| formula | space group | system | method | calculated largest gap near E$_F$ [eV] | calculated energy of the lowest unoccupied state relative to the highest occupied state [eV] |
|---|---|---|---|---|---|
| Sr2CaNAs | Imma | P substituting for As, 1 in 8 | hybrid DFT (HSE06) | 1.124 | 1.124 |